First-principles data

compound, space group, case, functional, result
rocksalt hafnium(III) nitride, -, at 20 gigapascals, DFT-r2SCAN, N(E) within ~0.2 eV of EF 0.276 states/eV per atom; avg. Fermi velocity vF 11.74 10⁵ m/s
orthorhombic Ga3PAsSb, Imm2, -, DFT-r2SCAN, hole effective mass mh* harmonically averaged over directions 0.124 m₀
SnSSe, -, "two-dimensional structure, biaxially strained in plane by +3%", DFT-PBE, electron band mass 0.37 m₀
orthorhombic GdMoC3, Pmmn, -, PBE+U, average volume per atom 12.6 A^3/atom
Ge2As2Te5, P-3m1, -0.8% biaxial strain in the (0001) plane, DFT (LDA), E_strain 1.190 meV per atom; mean biaxial stress (tension positive) -0.828 GPa
Fe2Co2PtAu3, P4mm, -, EAM (force field), average volume per atom 13.7 A^3/atom
orthorhombic Ga5NP3As, Imm2, -, DFT-r2SCAN, calculated density 4.728 g cm⁻³; average nearest-neighbor distance ⟨dNN⟩ 2.271 Å; a 3.766 Å; b-axis lattice constant 3.766 Å; lattice constant c 26.27 Å; average Ga-site bond length (4 nearest neighbors) 2.302 Å
orthorhombic Ag12Sn3Sb, Pmm2, under uniaxial strain of +1% in the [100] direction, DFT-PBEsol, average volume per atom 18.3 A^3/atom
trigonal LiBaGaF6, P-31m, -, PET-MAD-S 1.6 (machine-learned potential), bulk modulus B 33 GPa
trigonal HfZrS4, P-3m1, -, PBE+D3(BJ), a 3.616 Å; lattice constant c 11.47 Å; calculated density 5.086 g cm⁻³; average nearest-neighbor distance ⟨dNN⟩ 2.546 Å; minimum first-shell distance around S 2.540 Å; maximum first-shell bond length around sulfur 2.553 Å
monoclinic Cs2Ge2Br3I3, Cm, -1.2% equibiaxial strain in (001), PET-OMat-S (machine-learned potential), E_strain 0.874 meV per atom; mean biaxial stress (tension positive) -0.270 GPa
orthorhombic cobalt tetraphosphide, Immm, at 12 gigapascals, DFT (LDA), N(E) within ~0.2 eV of EF 0.479 states/eV per atom